First-principles data

* cubic BaSi₂, substitutional S on the Si site, substituted fraction x = 1/32: DFT-PBEsol lattice constant a 6.678 Å, mean distance from the doped site to its 3 nearest neighbours 2.745 Å, change in volume per atom 0.852 %
* NbRhNi2 [Pmmn]: DFT-r2SCAN lattice constant a 4.244 Å, lattice constant b 5.261 Å, lattice constant c 4.618 Å, density 10.09 g/cm³, mean distance to the nearest neighbour 2.585 Å, shortest distance between two atoms 2.570 Å
* monoclinic ordered Sn₀.₂Si₀.₈ [C2/m, no. 12], substitutional Bi on the Sn site, substituted fraction x = 1/6: DFT-r2SCAN lattice constant a 13.30 Å, lattice constant b 4.006 Å, lattice constant c 9.802 Å, mean distance from the doped site to its 4 nearest neighbours 2.692 Å, change in volume per atom 0.465 %
* trigonal Hf₃Zr₂Se₇Te₃ [P3m1, no. 156], substitutional S on the Se site (site 6 of 7), substituted fraction x = 1/21: r2SCAN+D3(BJ) lattice constant a 3.819 Å, lattice constant c 31.93 Å, mean distance from the doped site to its 3 nearest neighbours 2.532 Å, change in volume per atom -0.340 %